Simulation summary

Compound & Space group & Case & Method & Theoretical energy band gap [eV] \\
\hline
(110) PdNiAu$_{2}$ surface & P4/mmm & 8.3 Å thick layer & DFT (PBE) & 0.00 \\